Formula; System; Functional; Remark; (0/-1) charge transition level above the VBM of orthorhombic Hf0.5Zr0.5O2 [eV]
O vacancy with added H near the interface of orthorhombic Hf0.5Zr0.5O2(100) on amorphous SiO2; at a depth of 0.7 Å in orthorhombic Hf0.5Zr0.5O2, measured from interface 1; HSE06; "one site in one model; one charge is only metastable; this method missed its lab check"; 5.75